DFT results

With r2SCAN+rVV10, we obtain for the reaction Si-O + HF → Si-F + H-O of one molecule with one Si-O bond in a-SiO_x with x = 1.5 (simulation cell: Si₄₄O₆₆) (at one 1.63 Å bond picked as typical, with the attacked Si bonded to 3 O and 1 Si, and the leaving O to 2 Si at an angle of 146° to the bond, in the product) (remark: the glass is a bond-switching model) a distance from the attacked Si to the leaving O of 2.71 Å, a distance from the attacked Si to the molecule's F of 1.62 Å, a distance from the molecule's F to the transferred H of 3.35 Å and a distance from the leaving O to the transferred H of 0.97 Å.